vdW-DF2 predicts that SnZn₆La₂Ge₂ (space group #38) has an average DOS within approximately ±0.4 eV of the Fermi level of 0.309 states/eV per atom and a mixing enthalpy with respect to P6̄2m La₂Zn₆Ge₃ and P6̄2m La₂Zn₆Sn₃ of 7.283 meV atom⁻¹.